DFT results

monoclinic ZrO2, defect pair of a magnesium-for-zirconium substitution and a chlorine-for-oxygen substitution (Mg_Zr–Cl_O), charge 0, spin 1/2, on the O site with 3 Zr at a mean 2.09 Å, about C1 symmetry, nucleus: Zr with 7 O at 2.09 to 2.21 Å and 1 Cl at 3.26 Å, 2.14 Å from the atom with the most spin | r²SCAN on HSE06 geometries (remark: this charge is never the stable one; the isotropic part is numerically unsure by about 3 MHz; the isotropic part lacks core polarization; in a test radical the isotropic part was over 25% off the all-electron value) | isotropic component of the ⁹¹Zr hyperfine tensor 10.3 MHz